Computed values

compound & theory & remark & binding energy of the free neutral atom to the sheet (positive if bound) [eV] \\
\hline
an adatom of Nb on free-standing monolayer 2H-WS2 & r²SCAN+rVV10 & the same atoms are lower as another defect; not checked against measurements & 2.08 \\